Computed values

Formula & Space group & Theory & Result \\
\hline
Fe$_{7}$Co & Immm & PBEsol & density of states within about 0.2 eV of the Fermi level 0.842 states/eV per atom; spin polarisation near the Fermi level 34.45 %; largest spin moment on one atom 2.502 μB \\
Y$_{2}$InGaO$_{6}$ & R3 & r2SCAN & formation energy -2.86 eV per atom \\